Crystal, Space group, Functional, Result, experiment
spinel V2FeO4, -, DFT (PBE), a-axis lattice constant 8.410 Å, "a = 8.454 Å (cubic spinel, 298 K)"
scheelite-type WBaO4, I41/a, B3LYP, polycrystalline shear modulus G 25.1 GPa; Young's modulus of a randomly oriented polycrystal 65.5 GPa; aggregate Poisson's ratio 0.306; single-crystal elastic constant C11 90.9 GPa; single-crystal elastic constant C12 47.0 GPa; single-crystal elastic constant C13 38.7 GPa, -